Calculated properties

H-capped Si(111) (one H per first-layer Si) functionalized with 5.2 Br per nm² by displacement of H, recoil ejection of Br from the surface, kick along the outward normal to the Br atom, which has 1 Br-Si bond to the surface and is outermost, 1.15 nm² cell at 0 K, one trajectory after a recoil of 4.904 eV; r²SCAN molecular dynamics; force pulling the Br back (at 16.19 fs): 2.35 eV/Å; force pulling the Br back (at 33.79 fs): 2.20 eV/Å; force pulling the Br back (at 53.59 fs): 1.90 eV/Å; force pulling the Br back (at 82.19 fs): 1.23 eV/Å; force pulling the Br back (at 115.19 fs): 0.46 eV/Å